Pb4Te3S (No. 221) was studied in GGA-PBEsol, where its highest zone-centre vibration of the computed cell equals 93.54 cm⁻¹.
CsRbMnHgF6 (No. 216) was studied in GGA-PBEsol, where its highest zone-centre vibration of the computed cell equals 576.2 cm⁻¹, its largest spin moment on one atom equals 2.466 μB and its hole mass (harmonic mean over directions) equals 0.533 m_e.
Cd4TeSe3 (No. 215) was studied in GGA-PBE, where its highest zone-centre vibration of the computed cell equals 163.8 cm⁻¹ and its energy of mixing from CdSe and CdTe in the F-43m structure equals 10.84 meV/atom.
GaAlN2 (R-3m) was studied in GGA-PBEsol, where its highest zone-centre vibration of the computed cell equals 684.5 cm⁻¹.
Ga4Sb3P (No. 215) was studied in PET-OMat-S (machine-learned potential), where its highest zone-centre vibration of the computed cell equals 289.0 cm⁻¹.
Within GGA-PBEsol, Zn2TeSe (No. 115) is found to have a highest zone-centre vibration of the computed cell of 195.8 cm⁻¹ and an energy of mixing from ZnTe and ZnSe in the F-43m structure of 22.85 meV/atom.
AlGaP2 (No. 115) was studied in CHGNet 0.3.0 (machine-learned potential), where its highest zone-centre vibration of the computed cell equals 293.2 cm⁻¹.
La4PN3 (No. 221) was studied in GGA-PBE, where its highest zone-centre vibration of the computed cell equals 262.9 cm⁻¹.
rock salt ZnO was studied in GGA-PBEsol, where its highest zone-centre vibration of the computed cell equals 454.6 cm⁻¹.
Within PBEsol+D3, Al3GaP4 (No. 215) is found to have a highest zone-centre vibration of the computed cell of 441.4 cm⁻¹ and an energy of mixing from GaP and AlP in the F-43m structure of 2.058 meV/atom.
ScAlN2 (No. 166) was studied in GGA-PBE, where its highest zone-centre vibration of the computed cell equals 668.0 cm⁻¹.
Within GFN1-xTB (tight binding), diamond-cubic Ge (Fd-3m) is found to have a highest zone-centre vibration of the computed cell of 227.2 cm⁻¹.
Within rigid-ion Morse (force field), Mg3ZnO4 (No. 215) is found to have a highest zone-centre vibration of the computed cell of 609.7 cm⁻¹ and an energy of mixing from ZnO and MgO in the F-43m structure of -0.17 meV/atom.
Within GGA-PBE, In6AlBN2P6 (No. 44) is found to have a highest zone-centre vibration of the computed cell of 606.1 cm⁻¹ and an energy of mixing from In3AlNP3 and In3BNP3 in the Amm2 structure of 2.746 meV/atom.
MgAlSi4 (P2/m) was studied in PET-OMat-S (machine-learned potential), where its highest zone-centre vibration of the computed cell equals 425.8 cm⁻¹ and its energy of mixing from MgSi2 and AlSi2 in the R-3m structure equals 21.46 meV/atom.
Si3Ge (P-4m2) was studied in DFT-LDA, where its highest zone-centre vibration of the computed cell equals 490.6 cm⁻¹ and its energy of mixing from Si and Ge in the Fd-3m structure equals 5.207 meV/atom.